According to r2SCAN+rVV10, beta-ZrNI has a volume per atom of 21.2 Å3/atom.
According to r2SCAN meta-GGA, ZrBeSiAs (P4/nmm, no. 129) has a ΔH_f of -0.51 eV per atom.
According to DFT (PBEsol), anti-rutile Ti₂N has an Allen–Dynes logarithmic average frequency of 33.8 meV and a λ × mean-squared phonon energy of 536 meV².
According to harmonic phonons (r2SCAN+U, with PBEsol+U's Born charges), NiF₃ (R3̄, no. 148) has a r2SCAN+U frequency of the lowest zone-center optical mode (imaginary reported as negative) of 168 cm-1, a highest Γ-point phonon frequency without LO-TO splitting (r2SCAN+U) of 621 cm-1, a minimum phonon frequency over cell-doubling q-points calculated with r2SCAN+U (negative values indicate imaginary modes) of 100 cm-1, a r2SCAN+U most negative phonon frequency (0 if no imaginary modes) of 0 cm-1, a highest lattice vibrational frequency from r2SCAN with a Hubbard U correction of 671 cm-1 and a ⟨ω_ph⟩ (r2SCAN+U) of 336 cm-1.
According to a learned potential, in random cells that it relaxed and DFT didn't, SrRh2Ga2 (I4/mmm) (pair: Ga Rh) has a MLIP ordering energy of 278 meV/atom.
According to Boltzmann equation in PET-MAD, on a structure that the potential relaxed and DFT didn't, Na2BaGeTe4 (I-42d) (temperature: 300) has a Tr(κ_L)/3 at room temperature (BTE, ML interatomic potential) of 0.54 W/mK, a largest eigenvalue of the κ_l tensor at room temperature (MLIP + BTE) of 0.73 W/mK, a lattice contribution to the thermal conductivity at room temperature, minimized over direction (Boltzmann equation, ML interatomic potential) of 0.45 W/mK, a lattice thermal conductivity anisotropy ratio κ_max/κ_min at room temperature (BTE, machine-learned potential) of 1.63, a direction-averaged LTC in the isotopically pure limit at room temperature (MLP-based phonon BTE) of 0.55 W/mK and an average phonon linewidth as a percentage of frequency at room temperature from a BTE calculation with a machine learning potential (MLP) of 5.1 %.
According to r2SCAN meta-GGA, Pt₅CdP (P4/mmm, no. 123) has an intrinsic (phonon-limited) resistivity along the easy transport direction at room temperature of 14.58 μΩ·cm.
At the HSE06 hybrid DFT level, CaB₃C₂N (C2, no. 5) shows a net magnetic moment μ of 0.00 μ_B/atom.